| crystal | space group | theory | remark | ΔH_f [eV atom⁻¹] | experimental value |
|---|---|---|---|---|---|
| CoSi2 | C2/m | DFT-LDA | doubtful: it includes the strain energy of another functional's geometry | -0.47 | CoSi2 (Fm-3m): formation enthalpy -24.6 kcal/mol (298 K) |
| Ga2Y2Sc3N7 | R3m, rhombohedral | r2SCAN meta-GGA | - | -1.50 | - |
| YAgCuGa | F-43m | PET-OMat-S (machine-learned potential) | - | -0.30 | - |
| rhombohedral silver fulminate (AgNCO) | - | DFT-LDA | doubtful: it includes the strain energy of another functional's geometry | 0.30 | - |